At the HISS level, ordered CrIn₀.₅Ga₀.₅O₄ (Imm2, #44) (in the Mo₂InGaO₈ lattice) (remark: doubtful: the cell isn't fully relaxed) shows a largest spin moment on one atom of 2.320 μB.
At the DFT-r2SCAN level, ordered Cd₀.₂₅Hg₀.₂₅Zn₀.₅Te (P-42m, #111) (remark: doubtful) shows a mean lattice thermal conductivity at 300 K of 2.257 W/(m K), a lattice thermal conductivity across the c axis at 300 K of 2.378 W/(m K), a lattice thermal conductivity along the c axis at 300 K of 2.015 W/(m K) and a mean lattice thermal conductivity at 300 K with a single isotope of each element of 2.285 W/(m K).
According to DFT-HSE06, the indium chromium nickel oxide In₃CrNi₂O₆ (C2/m, #12) has a net moment of 0.42 μB per atom.
According to DFT-HSE06, SnGe5Se5Te (P3m1) (at 0.5 GPa) has a lowest optical phonon at the zone centre (negative if imaginary) of 33.61 cm⁻¹.
According to MACE-MPA-0 (machine-learned potential), Hf2PtNiGe2 (R3m) has a bulk modulus of 160 GPa.
According to DFT-PBEsol, CaGaGeH (P3m1, #156) (in the CaAlGeH lattice) has a theoretical band gap of 0.19 eV.
At the DFT-PBEsol level, the calcium lanthanum iron oxide Ca₂LaFeO₆ (Fm-3m, #225) (remark: not the ground state) shows a mean electron mass of 0.90 electron masses.
According to DFT-PBEsol, intermetallic MgPdInSn (P3m1, #156) has a lowest optical phonon at the zone centre (negative if imaginary) of 82.53 cm⁻¹, a resistivity from phonons at 300 K (in the basal plane) of 12.29 μΩ cm, a resistivity from phonons at 300 K (along c) of 17.78 μΩ cm, an electron-phonon coupling constant λ of 0.408 and an electrons' mean free path at 300 K of 10.54 nm.
At the PET-OMat-S (machine-learned potential) level, ordered In₀.₅Al₀.₅P₀.₂₅Sb₀.₇₅ (Pmm2, #25) shows a volume of 30.5 Å³ per atom.
According to DFT-HSE06, HgMg3STe3 (Amm2) has a mean electron mass of 0.16 electron masses.
According to DFT-HSE06, eskolaite (chromia) (remark: not the ground state) has a net moment of 1.20 μB per atom.
According to DFT-HSE06, TaAsS (P2₁/c, #14) has a volume of 18.5 Å³ per atom.
At the SCAN+rVV10 level, hydrogen (Pa-3, #205) (at a pressure of 3 GPa) (remark: doubtful: the pseudopotential, basis or grid may have caused an error) shows a volume of 6.5 Å³ per atom.
At the HISS+SOC level, Cu4AgIn (C2/m) (on the lattice of Au4AgIn) shows a theoretical band gap of 0.00 eV.
At the r2SCAN+rVV10 level, PbFe2I6 (C2/m) (on the lattice of PbMn2I6) shows a largest spin moment on one atom of 3.584 μB.
According to SevenNet-0+D3(BJ) (machine-learned potential), ordered Mg₀.₂₅Zn₀.₂₅Cd₀.₅S₀.₅Se₀.₅ (Pm, #6) has an energy of formation of -0.82 eV per atom.